First-principles data

With r2SCAN+rVV10, we obtain for a shorted capacitor of polar (Pca21) Hf0.5Zr0.5O2 (001) between Nb(110) electrodes (8 cation planes thick, ordered alloy, bcc Nb strained to fit the film, abrupt single-domain model, polarization counted from cubic fluorite, at the interface that the polarization points toward) (remark: not checked against measurements; the film reconstructed here) an areal number density of film Hf to electrode Nb contacts of 15.1 per nm², a shortest Hf(film)–Nb(electrode) distance of 2.97 angstrom and an interatomic distance averaged over Hf(film)···Nb(electrode) contacts of 3.40 angstrom.
With r2SCAN+rVV10, we obtain for a shorted capacitor of polar (Pca21) HfO2 (001) between N-ended NbN(111) electrodes (8 cation planes thick, rock-salt NbN strained to fit the film, abrupt single-domain model, polarization counted from cubic fluorite, at the interface that the polarization points toward) (remark: not checked against measurements; an electrode reconstructed; the film reconstructed here) an areal number density of film Hf to electrode Nb contacts of 19.1 per nm², a shortest Hf(film)–Nb(electrode) distance of 3.06 angstrom and an interatomic distance averaged over Hf(film)···Nb(electrode) contacts of 3.48 angstrom.